DFT results

Task: estimate the PBEsol on rescaled r2SCAN geometries result for B_i diffusion in Cu (space group Fm-3m) (remark: the same calculation in r2SCAN missed its lab check on diffusivities).
Answer: 3D migration energy barrier Em without zero-point correction 0.97 eV and migration energy Em for three-dimensional diffusion including r2SCAN ZPE 0.93 eV

Q: What does r2SCAN+rVV10 on rescaled r2SCAN geometries give for H_i diffusion in Ag (space group Fm-3m) (remark: the same calculation in r2SCAN missed its lab check on activation energies)?
A: The 3D migration energy barrier Em without zero-point correction is 0.20 eV and the migration energy Em for three-dimensional diffusion including r2SCAN ZPE is 0.25 eV.

Task: estimate the PBEsol on rescaled r2SCAN geometries result for O_i diffusion in Ir (space group Fm-3m) (remark: the same calculation in r2SCAN missed its lab check on diffusivities).
Answer: 3D migration energy barrier Em without zero-point correction 2.36 eV and migration energy Em for three-dimensional diffusion including r2SCAN ZPE 2.31 eV

Task: estimate the r2SCAN+rVV10 on rescaled r2SCAN geometries result for Cl_i diffusion in Pd (space group Fm-3m) (remark: not checked against measurements; run without spin, though r2SCAN would give the crystal moments).
Answer: 3D migration energy barrier Em without zero-point correction 0.41 eV and migration energy Em for three-dimensional diffusion including r2SCAN ZPE 0.40 eV

Q: What does RPBE on rescaled r2SCAN geometries give for O migration by the interstitial mechanism in CuAl2 (space group I4/mcm) (remark: not checked against measurements)?
A: The 3D migration energy barrier Em without zero-point correction is 1.70 eV and the migration energy Em for three-dimensional diffusion including r2SCAN ZPE is 1.68 eV.

Q: What does RPBE on rescaled r2SCAN geometries give for O_i diffusion in NiAl (space group Pm-3m) (remark: not checked against measurements)?
A: The 3D migration energy barrier Em without zero-point correction is 0.12 eV and the migration energy Em for three-dimensional diffusion including r2SCAN ZPE is 0.09 eV.

Task: estimate the RPBE on rescaled r2SCAN geometries result for C_i diffusion in Al3Sc (space group Pm-3m) (remark: not checked against measurements).
Answer: 3D migration energy barrier Em without zero-point correction 1.76 eV and migration energy Em for three-dimensional diffusion including r2SCAN ZPE 1.73 eV

Task: estimate the r2SCAN result for F_i diffusion in TiN (space group Fm-3m) (remark: not checked against measurements).
Answer: 3D migration energy barrier Em without zero-point correction 1.15 eV and 3D migration energy barrier Em with zero-point correction 1.12 eV

Q: What does RPBE on rescaled r2SCAN geometries give for N_i diffusion in NiSi (space group Pnma) (remark: not checked against measurements; one hop wasn't confirmed by a DFT saddle, so a barrier may be higher; reaching this path from the most stable site may cost more)?
A: The 3D migration energy barrier Em without zero-point correction is 0.89 eV and the migration energy Em for three-dimensional diffusion including r2SCAN ZPE is 0.85 eV.

Q: What does PBEsol on rescaled r2SCAN geometries give for F_i diffusion in PtAl2 (space group Fm-3m) (remark: not checked against measurements; a lower, broken-up form of the interstitial isn't counted; one hop wasn't confirmed by a DFT saddle, so a barrier may be higher; in at least one functional the barrier is too small to resolve)?
A: The 3D migration energy barrier Em without zero-point correction is -0.06 eV and the migration energy Em for three-dimensional diffusion including r2SCAN ZPE is -0.08 eV.

Task: estimate the RPBE on rescaled r2SCAN geometries result for B migration by the interstitial mechanism in TiAl (space group P4/mmm) (remark: not checked against measurements; run without spin, though r2SCAN would give the crystal moments).
Answer: 3D migration energy barrier Em without zero-point correction 2.07 eV and migration energy Em for three-dimensional diffusion including r2SCAN ZPE 2.03 eV

Q: What does r2SCAN on rescaled RPBE geometries give for N_i diffusion in Co (space group P6_3/mmc) (ferromagnetic state) (remark: the same calculation in RPBE missed its lab check on diffusivities; this functional tends to overestimate metals' moments)?
A: The 3D migration energy barrier Em without zero-point correction is 1.53 eV and the 3D diffusion barrier with RPBE zero-point correction is 1.51 eV.